Computed values

ZrSiO4 (space group I41/amd), La on Zr's site next to N on O's site, charge 0, spin 1, about Cs symmetry, nucleus: O with 1 Si at 1.60 Å and 2 Zr at 2.14 to 2.27 Å, 2.69 Å from the atom with the most spin, mean of 2 alike / PBEsol on HSE06 geometries (remark: the ground state is unsure) / isotropic ¹⁷O hyperfine coupling a -1.18 MHz / axial ¹⁷O hyperfine coupling b (A∥ = a + 2b) -3.93 MHz / net spin on the atom (in its Voronoi cell) 0.047 electrons
fully NH-covered TiN(111), with NH on the N sites that continue the bulk lattice, C atom (in CO2; bonded to 2 O, and to N of the surface) of reacted CO2 (turned into CHNO2 (with NH from the slab, on Ti)), adsorbate coverage of 1.08 per nm² / r²SCAN on r²SCAN+rVV10 geometries (remark: an idealized termination; other products may be lower) / Bader charge of C (ground state) 1.96 e / Bader charge of C (with the core hole, counting its charge) 0.57 e / adsorbate's gain of Bader electrons with the core hole (which overstates the charge transfer) 1.37
TaH3Br2 + AlH3 → TaH4Br + AlH2Br (gas-phase ligand exchange) / PBE0-D3(BJ)//ωB97X-D3(BJ) (remark: not checked against measurements) / reaction enthalpy at 298 K 45.5 kJ/mol
thermal ALD of NiSi on Ni/Si-terminated NiSi(010) (axes b < a < c) from Ni(CO)4, then Si3H8, doses: 10 Pa for 2 s then 100 Pa for 10 s, with 5 s purges / a mean-field microkinetic model on r²SCAN+rVV10//rev-vdW-DF2 (worse than guessing on published processes) (remark: this model missed its lab check; growth from the precursor alone may be false; the model has no sink for the precursor's carbon, so any that stays limits growth; saturation is unsure, as dense layers rebuild the surface; unlimited, CVD-like growth from an endless supply of gas, off the film's composition, with solid C favoured; not yet steady) / net Ni growth per cycle (300 °C) 630 atoms/nm² / net Si growth per cycle (300 °C) 1300 atoms/nm²
O vacancy with added H near the amorphous ZrO2/amorphous Al2O3 interface, at a depth of 0.1 Å in amorphous Al2O3 from interface 1 / DFT-HSE06 (remark: one site in one model; includes a wider rearrangement of the stack; a lower structure may be missing; the passivant doesn't stay bonded at the defect; binding against interstitial H probably comes from the glass's unlike sites, not an attraction; its depth differs with its charge; not checked against measurements) / binding energy (positive if bound) relative to interstitial H 4.7 Å into the amorphous Al2O3 (Fermi level at mid-gap of amorphous ZrO2) 0.34 eV
wurtzite BeO (space group P63mc, #186), vacancy on the O sublattice (V_O), spin-polarized, total moment 0 μB at charge state -2 and 1 μB at charge state -3 / DFT-HSE06 (remark: a lower electronic state was found; one charge is never the lowest (negative U); such energies were too low in their lab check) / vertical photoionization energy (electron release from charge -3) 2.89 eV / vertical emission energy if radiative (hole capture at charge -3) 6.67 eV
C (space group Fd-3m), O on C's site next to S on C's site, charge +1, Cs symmetry, atom: the defect's O, with 2 C as neighbours / PBEsol at r²SCAN's lattice / single-atom (Einstein) wavenumber (stiffest axis, with all other atoms held) 924 cm-1
layer of atomic N on the Si-terminated hexagonal MoSi2(10-11) surface, nitrogen coverage 9.8 nm⁻² / r²SCAN+rVV10 on rescaled rev-vdW-DF2 geometries (remark: the same calculation in rev-vdW-DF2 missed its lab check on pure metals; the layer reconstructs the surface, and other reconstructions may be lower) / mean adsorption energy per N atom (N taken from gaseous NH3 minus 3/2 H2, negative if exothermic) 0.08 eV
ZrSi2 (space group Cmcm, #63), cleavage along the (010) plane, C49 structure, axes c < a < b, a cut that shares one atomic plane's atoms between the two sides, with Si outermost on both sides / DFT-r2SCAN (remark: not checked against measurements) / relaxed work of separation (both faces together, in the 1×1 cell) 3.55 J/m²
α-quartz SiO2(10-10) with 7.6 vicinal silanols per nm², after adsorbing 0.8 HF per nm², reaction HF(g) → HF(surface, split or whole), 1.31 nm² cell / HSE06//r²SCAN+rVV10 (remark: not checked against measurements) / mean reaction energy (from zero up to this coverage) -0.64 eV
the reaction BH2OC(CH3)(CHC(CH3)(O))* → acac* + BH2* on Rh(111), acac: acetylacetonate / harmonic transition-state theory on rev-vdW-DF2 (remark: this method missed its lab check on barriers; a lower, chelated state may have been missed) / log10 of the forward rate constant in s⁻¹ (200 °C) 6.8 / log10 of the forward rate constant in s⁻¹ (300 °C) 7.9 / log10 of the forward rate constant in s⁻¹ (400 °C) 8.6
BN (space group P63mc), wurtzite structure, in shear on (10-10) along [-12-10], other stresses relaxed / DFT-r2SCAN / strain energy (at 1.4% shear strain) 1.5 meV/atom / strain energy (at 3.5% shear strain) 9.4 meV/atom / strain energy (at 7% shear strain) 37.4 meV/atom / strain energy (at 10.5% shear strain) 83.0 meV/atom / strain energy (at 14% shear strain) 144.5 meV/atom / strain energy (at 17.5% shear strain) 219.6 meV/atom
inward transport of nitrogen atoms at the (111)-oriented molybdenum surface, θ_N = 5.8 nm⁻² (3 atoms/cell), least-bound atom, IS: lowest subsurface minimum at depth ≤ 2.15 Å, FS: lowest minimum at depth 2.15–4.3 Å, rest of the adlayer still adsorbed / BEEF-vdW on rescaled rev-vdW-DF2 geometries (remark: not checked against measurements) / overall barrier (without zero-point energy) 1.49 eV
chlorinated rutile TiO2(110), with 2.6 terminal Cl and 2.6 bridging Cl per nm², C atom (bonded to 2 H, C and S) of intact adsorbed EtSH, adsorbate coverage of 0.87 per nm² / r²SCAN ΔSCF on r²SCAN+rVV10 geometries (remark: not checked against measurements) / core-level C 1s binding-energy shift (relative to C bonded to 2 H, C and S in gaseous EtSH) -0.32 eV / initial-state part of the C 1s shift (relative to C bonded to 2 H, C and S in gaseous EtSH) 1.42 eV / final-state (screening) part of the C 1s shift (relative to C bonded to 2 H, C and S in gaseous EtSH) -1.74 eV
cubic rocksalt (B1) AlN with lithium and phosphorus substituting 4.17% and 4.17% of the cations, respectively, zero external stress, random alloy modelled by one Al44Li2P2N48 SQS / DFT-r2SCAN (remark: the same calculation in r2SCAN+rVV10 missed its lab check) / energy relative to the wurtzite phase 366.8 meV per formula unit
MoC(10-10) (space group P-6m2, #187), WC-structured slab, 17.7 Å thick, cut with steps, 5.64 by 5.82 Å periodic cell, on one of the two faces, the C atom 0.17 Å below the topmost atom / DFT-r2SCAN / Bader charge -1.02 e / shortest C-Mo distance 2.054 Å